First-principles data

crystal	space group	system	method	specific surface energy [J m⁻²]
YLuO3	No. 164	(11-20) surface plane, 7.2-Å-thick slab	PET-OMAD-S (machine-learned potential)	1.27